Calculated properties

Crystal; Space group; Case; Method; Mean outward shift of the defect site's first shell of neighbours [Å]; Largest shift of a host atom [Å]
ZrAs; Fm-3m; neutral As vacancy, 32-atom cell; DFT (LDA); 0.099; 0.099
ordered InAs0.5Sb0.5; P3m1, trigonal; neutral antisite As on the Sb sublattice, supercell of 36 atoms; DFT-r2SCAN; -0.133; 0.146